Calculated properties

the aqueous cleavage of the Ge-O bond of Ge(GeH3)2(OH)-OGeH3 (a cluster model of germanium's native oxide) by water (+3 explicit H2O, pure H2O, direct, no adduct) was studied in LC-ωPBE-D3(BJ)/SMD//B3LYP-D4 (remark: this method missed its lab check; the change with temperature is unreliable), where its log10 of the Eyring rate per bond in s⁻¹ (80 °C, in pure water) equals -2.6 and its log10 of the Eyring rate per bond in s⁻¹ (160 °C, in pure water) equals -1.5.
Within HSE06, Fe replacing Hf in hafnon (HfSiO₄) (charge +1, spin 7/2, about C1 symmetry, nucleus: Fe with 6 O at 1.98 to 2.18 Å, part of the defect and with the most spin) is found to have a net spin on the atom (in its Voronoi cell) of 4.340 electrons, a net s spin on the atom (in its PAW sphere) of 0.011 electrons, a net p spin on the atom (in its PAW sphere) of 0.016 electrons and a net d spin on the atom (in its PAW sphere) of 4.271 electrons.
Within RPBE-D3(0) on r2SCAN+rVV10 geometries, one O atom on free-standing graphene with a Stone-Wales defect (remark: r2SCAN+rVV10 missed the one such barrier measured; bonds of the sheet break open; only between two bound sites, not for getting free; partly strain, at r2SCAN+rVV10's lattice constant) is found to have a barrier to pass through the sheet from where it lands of 2.46 eV.
Within ωB97M-V//ωB97X-D3(BJ), the reactant complex of the gas-phase ligand exchange Ni(tmeda)Cl2 + SiH(CH3)3 → NiH(tmeda)Cl + SiCl(CH3)3 (triplet; tmeda: tetramethylethylenediamine) (remark: not checked against measurements) is found to have an enthalpy at 298 K relative to the separated reactants of -28.5 kJ/mol.